Computed values

We ran HSE06+D3 on beta-SeO₂ and found that its formation energy per atom is -0.65 eV/atom. Measurements on SeO2 (P42/mbc) find a formation enthalpy of -230 kJ/mol, or -0.795 eV/atom (298 K). We ran DFT (r2SCAN) on monoclinic Zn₃CdMg₂Sr₃Sb₆ (space group Cm, #8) and found that its formation energy per atom is -0.72 eV/atom. When orthorhombic Ti₂MnO₆ (space group Pnnm, #58) is calculated with DFT (r2SCAN), the formation energy per atom is -2.88 eV/atom. When Pt2SnO6 (space group Pm) is calculated with DFT (r2SCAN), the formation energy per atom is -0.98 eV/atom. We ran r²SCAN+rVV10 on hexagonal TaHgSe₂ (space group P-6m2, #187) and found that its formation energy per atom is -0.65 eV/atom. When tetragonal Pd₂CaAs₂ (space group I4/mmm, #139) is calculated with DFT (r2SCAN), the formation energy per atom is -0.81 eV/atom. When hexagonal Ga₂In₂ZnO₇ (space group P6₃mc, #186) is calculated with DFT (r2SCAN), the formation energy per atom is -1.92 eV/atom. We ran DFT (r2SCAN) on Zn6Ge5SiAs12 (space group C2) and found that its formation energy per atom is -0.24 eV/atom. We ran r²SCAN+U on CuAlF5 (space group C2/c) and found that its formation energy per atom is -3.00 eV/atom. When AgMn4O8 (space group P2/m) is calculated with DFT (r2SCAN), the formation energy per atom is -1.84 eV/atom. We ran DFT (r2SCAN) on triclinic SiPO₃N (space group P1, #1) and found that its formation energy per atom is -2.10 eV/atom. We ran DFT (r2SCAN) on Ge3Te4S2 (space group Fdd2) and found that its formation energy per atom is -0.14 eV/atom.